Simulation summary

At the r2SCAN ΔSCF on HSE06 geometries level, an N atom (bonded to 1 N at 1.49 Å, 2 Si at 1.81 to 1.88 Å and 1 Al at 1.97 Å; bonded to the added Al; 2.7 Å into the amorphous Si3N4 from the interface) at a Si dangling bond (backed by three N) with Al in place of the Si (charge +2; 1.4 Å into the amorphous Si3N4 from the interface) in a stack of SiO2 film on Si3N4 (remark: atoms' shifts narrowly missed their lab check; one small model of the interface; atoms move off their sites) shows a core-level N 1s binding-energy shift (relative to the same atom without the defect) of 3.76 eV.
At the rev-vdW-DF2 level, the reaction Ru(acac)2(CO)2* → Ru(acac)2(CO)* + CO* on Ru(0001) precovered with 4.4 C2H5 per nm² (1.59 nm² cell, acac: acetylacetonate) (remark: this method missed its lab check on clean surfaces' barriers; the layer rearranges into a higher form than its reference, and a lower one may exist; the search may have missed a lower arrangement of the layer) shows an activation barrier from the adsorbed reactant of 0.39 eV and an energy of the transition state less that on the clean surface, both relative to the gas of 1.75 eV.
At the HSE level, a beryllium–tin defect pair (Be_C–Sn_C) in C (space group Fd-3m) (charge -1, spin 1/2, about C3v symmetry, nucleus: Sn with 6 C at 1.93 to 2.46 Å and 1 Be at 1.96 Å, part of the defect, 1.96 Å from the atom with the most spin) (remark: the isotropic part lacks core polarization) shows an isotropic ¹¹⁹Sn hyperfine coupling a of -6629 MHz and an axial ¹¹⁹Sn hyperfine coupling b (A∥ = a + 2b) of -376 MHz.
According to PBEsol on HSE06 geometries, a fluorine–vacancy defect pair (F_O–Va_O) in HfSiO4 (space group I4_1/amd) (charge 0, spin 1/2, about Cs symmetry, nucleus: Si with 2 O at 1.69 Å, with the most spin) (remark: this charge is never the stable one) has a net spin on the atom (in its Voronoi cell) of 0.383 electrons.
According to r²SCAN, cleavage along a (111) plane doped with S at Cu sites in Cu (space group Fm-3m) (6.03 S atoms/nm² (1 per 3 primitive surface cells), charge-neutral supercell, cleaved between atomic layers 2.06 Å apart) (remark: this method missed its lab check) has a change in the relaxed work of separation per S atom (its segregation energy from the crystal to the new surface, negative if it embrittles) of -1.64 eV and a relative change in the relaxed work of separation (from the pure crystal's) of -50.5 %.
At the ωB97X-D3(BJ) level, the transition state of the gas-phase abstraction Rh(MeCp)(chd) + NH2 → Rh(cyclo[CH2CHCHCHCHCH])(MeCp) + NH3 (doublet path; chd: 1,3-cyclohexadiene) shows a magnitude of the imaginary frequency of 1361 cm-1, a Rh-N distance (additional bond between the two reactants) of 2.05 Å, a Rh-N Mayer bond order (additional bond between the two reactants) of 0.61, a total Hirshfeld charge on the first reactant's atoms of 0.12 e and a net spin population on the first reactant's atoms of 0.98.
According to PBEsol with a finer k-mesh on r2SCAN+rVV10 geometries, a shorted capacitor of polar (Pca21) ZrO2 (111) between Ru(0001) electrodes (6 cation planes thick, hcp Ru strained to fit the film, abrupt single-domain model, polarization counted from cubic fluorite, with 1/2 O removed and 1/2 F added for each outermost cation at its top interface, at the top electrode) (remark: the same calculation in r2SCAN+rVV10 missed its lab check; includes any change in the interface's bonding) has a change in the electron barrier on polarization switching (pointing away from the electrode minus toward it) of -0.29 eV.
At the GGA-PBEsol level, strontium and tungsten co-doped tetragonal-phase Hf0.5Zr0.5O2 (P42/nmc), at 3.12% and 3.12% of cation sites, respectively (σ = 0, single SQS configuration, Hf15Zr15SrWO64) (remark: the same calculation in r2SCAN+rVV10 missed its lab check; linear only in small fields) shows a mean static permittivity (at fixed strain) of 51.7, a lowest principal static permittivity (at fixed strain) of 21.9, a middle principal static permittivity (at fixed strain) of 55.4 and a highest principal static permittivity (at fixed strain) of 77.9.
At the HSE06 on r2SCAN geometries level, cubic BN (F-43m) with O on 6.25% of the N sites (5.3×10²¹ cm⁻³) (periodic array of neutral dopants, at the undoped r2SCAN lattice, no spin-orbit coupling) (remark: not checked against measurements) shows a shift of the valence band edge on doping (aligned at the host's cores) of -0.238 eV, a spectral weight kept by the valence band edge of 98 %, a share of the valence band edge on O of 3.7 %, a shift of the conduction band edge on doping (aligned at the host's cores) of -0.320 eV, a spectral weight kept by the conduction band edge of 98 % and a share of the conduction band edge on O of 3.3 %.
According to a mean-field microkinetic model on rev-vdW-DF2 (worse than guessing on published processes), Ir thermal ALD (Ir(EtCp)(CHD)/purge/HCOOH/purge) on Ir(100) (doses: 10 Pa for 2 s then 100 Pa for 10 s, with 5 s purges, chd: 1,3-cyclohexadiene) (remark: this model missed its lab check; the model has no sink for the precursor's carbon, so any that stays limits growth; no growth of Ir, with solid C favoured; that may be false, as this functional puts deposition too far uphill) has a net Ir growth per cycle (100 °C) of 0.00 atoms/nm² and a net Ir growth per cycle (200 °C) of 0.00 atoms/nm².
According to ωB97M-V//ωB97X-D3(BJ), the complex of RuHF4 with GeH3F formed when RuF5 and GeH4 exchange ligands in the gas phase (spin multiplicity 4) (remark: not checked against measurements) has an enthalpy at 298 K relative to the separated reactants of -213.8 kJ/mol.
According to HSE06 on r2SCAN geometries, an O atom (bonded to 3 Ga; 2.46 Å from the defect) at interstitial H (charge -1; as H on metal; nearest metals Ga at 1.6 Å, Ga at 1.7 Å, Ga at 2.7 Å, Ga at 3.1 Å and Ga at 3.1 Å) in a-InGaO (In:Ga = 1:5) (remark: such values missed their lab check; a learned potential made the glass; usually not the lowest form at this charge) has a quadrupole coupling C_Q of ¹⁷O of 5.11 MHz.
At the GGA-PBEsol level, the band of the Hf-Cl stretch of Cl bonded to Hf (mixed with the antisymmetric Hf-O stretch of OH bonded to two Hf; the higher in wavenumber of 2 such; one mode per cell) at the reacting site after the step O-HfCl3* + H2O → O-HfCl2(OH)* + HCl (earlier: HfCl4 binds at O-H and loses Cl as HCl) on amorphous HfO2 slab bearing 6.7 OH per square nanometer of surface (1.2 nm² supercell) (remark: one small patch, and a learned potential made the glass; the product may have lower forms) shows a mean length of the stretching bonds of 2.359 Å.
According to ωB97M-V//ωB97X-D3(BJ), the gas-phase dissociation Ni(OH)(iPr-amd)⁺ → Ni(iPr-amd) + OH⁺ (iPr-amd: N,N'-diisopropylacetamidinato) (remark: not checked against measurements; a ground state's spin is unsure) has a dissociation energy at 0 K of 9.54 eV.
According to r2SCAN on HSE06 geometries, a silicon–zinc defect pair (Si_Al–Zn_Al) in sapphire (Al2O3) (charge +1, spin 1/2, about C1 symmetry, nucleus: Si with 6 O at 1.73 to 1.88 Å, part of the defect, 3.23 Å from the atom with the most spin) (remark: the isotropic part lacks core polarization) has an isotropic ²⁹Si hyperfine coupling a of 1.20 MHz and an axial ²⁹Si hyperfine coupling b (A∥ = a + 2b) of -0.17 MHz.
According to LAK on r2SCAN geometries, an O atom (bonded to 1 In, 1 Ga and 1 Zn; 3.02 Å from the defect) at an O vacancy (charge +2; the missing O was bonded to 2 In, 1 Ga and 1 Zn; nearest metals In at 2.3 Å, Zn at 2.3 Å, In at 2.9 Å, Ga at 2.9 Å and Ga at 3.4 Å) in amorphous In-Ga-Zn-O (In:Ga:Zn = 2:3:1) (remark: such values missed their lab check; a learned potential made the glass) has a quadrupole coupling C_Q of ¹⁷O of 4.09 MHz.
According to r2SCAN molecular dynamics, the recoil ejection of Mo from the surface of initially bare Mo(110), then modified (added N: 4.8 per nm²) (kick along the outward normal to the Mo atom, which has 10 Mo-Mo and 2 Mo-N bonds to the surface and lies 0.94 Å below the highest atom, 0.84 nm² cell at 0 K, one trajectory after a recoil of 10.45 eV) has a magnetic moment within the Mo's atomic spheres (at 13.08 fs) of 0.00 μB, a magnetic moment within the Mo's atomic spheres (at 23.96 fs) of 1.84 μB, a magnetic moment within the Mo's atomic spheres (at 37.92 fs) of 3.08 μB, a magnetic moment within the Mo's atomic spheres (at 50.6 fs) of 3.68 μB, a magnetic moment within the Mo's atomic spheres (at 67.28 fs) of 4.04 μB and a magnetic moment within the Mo's atomic spheres (at 86.92 fs) of 4.17 μB.
At the r²SCAN level, vacancy-assisted diffusion of substitutional sulfur on arsenic sites in zinc-blende GaAs (space group F-43m) (path: the lowest for long-range travel, charge -2) (remark: a rival form or path lies close; this method missed its lab check) shows a migration barrier at a hydrostatic volume change of -1.5% of 3.056 eV, a migration barrier at a hydrostatic volume change of +1.5% of 3.193 eV, a migration barrier at -2% biaxial strain in the (001) plane in the most favourable orientation of 2.902 eV, a migration barrier at +2% biaxial strain in the (001) plane in the most favourable orientation of 3.076 eV, a migration barrier at -1% strain under uniaxial stress along [110] in the most favourable orientation of 3.030 eV and a migration barrier at +1% strain under uniaxial stress along [110] in the most favourable orientation of 3.066 eV.
At the rev-vdW-DF2 on r2SCAN+rVV10 geometries level, the reaction Zr-O + HBr → Zr-Br + H-O of one molecule with one Zr-O bond in amorphous ZrO2 network (representative scissile bond of 2.18 Å, attacked Zr center 7-fold coordinated by O, departing O 3-fold by Zr, angled 102° and 103° from that bond) (remark: the same calculation in r2SCAN+rVV10 missed its lab check on reaction energies; a learned potential made the glass; other bonds change too; the search is unsure in glasses with a metal; the attacked bond doesn't fully break) shows a reaction energy (from the free gas and the empty glass, negative if favourable) of 1.67 eV.
According to r2SCAN+rVV10, an adsorbed Ta monomer on clean NiSi(010) (Miller indices referred to the Pnma cell with shortest edge b) (remark: the adatom is only metastable, as it can enter the surface; a lower site may have been missed; the adatom is metastable, as it's lower once it enters or rearranges the surface; the thin slab distorts; the surface is metastable, as it has a lower form) has a distance to the nearest Si atom (at its lowest site) of 2.50 Å, a height above the clean surface's outermost atom (at its lowest site) of 0.71 Å, a Bader charge (at its lowest site) of 0.99 e and a magnitude of its Hirshfeld spin moment (at its lowest site) of 0.00 μB.
At the DD-PBE0 on HSE06 geometries level, a silver substitutional on gallium (Ag_Ga) in β-Ga2O3 (charge 0, spin 1, on the Ga site with 6 O at a mean 2.00 Å, about Cs symmetry, nucleus: Ga with 6 O at 1.93 to 2.06 Å, 3.08 Å from the atom with the most spin, mean of 2 alike) shows a quadrupole coupling eQVzz/h of ⁶⁹Ga of -5.66 MHz and a net spin on the atom (in its Voronoi cell) of -0.002 electrons.
At the transition-state theory on RPBE with r2SCAN+rVV10's prefactor level, one adsorbed F atom on an Mg(0001) substrate (remark: the same calculation in r2SCAN+rVV10 missed its lab check on barriers) shows a rate per path of hopping in the easiest direction (25 °C) of 4.4e+09 s⁻¹, a rate per path of hopping in the easiest direction (100 °C) of 1.7e+10 s⁻¹ and a rate per path of hopping in the easiest direction (250 °C) of 8.3e+10 s⁻¹.
According to HSE06 on r2SCAN geometries, the recoil ejection of Mo from the surface of single-layer MoS2 in which S has been replaced by F at a density of 2.9 per square nanometre (θ = 0° kick along the outward normal to Mo, anchored by 3 Mo-S and 3 Mo-F bonds, 1.51 Å below the highest atom, 1.40 nm² cell, 0 K) (remark: not checked against measurements) has a frozen-atom removal energy (to take neutral Mo far away with every atom frozen) of 8.96 eV.
At the r²SCAN level, N diffusion along the Σ7 (321)[-111] symmetric tilt grain boundary in bcc Ta (remark: this method missed its lab check) shows an activation energy including any defect formation (along [-111]) of 1.36 eV, an activation energy including any defect formation (along [1-45]) of 2.14 eV, an activation energy in the easiest direction minus the bulk's of -0.18 eV and an activation energy in the easiest direction minus the bulk's, plus the segregation energy of -0.49 eV.